Within r2SCAN, B guest atoms at the symmetric (112̄2)[11̄00] tilt boundary of hcp Ru (interstitial solute, areal density 4.23 nm⁻²) is found to have a smallest distance between an boron atom and any ruthenium atom of 2.10 Å, a Bader charge on the boron solute of -0.10 e and a grain boundary expansion relative to the clean boundary, measured along the boundary normal of 0.15 Å.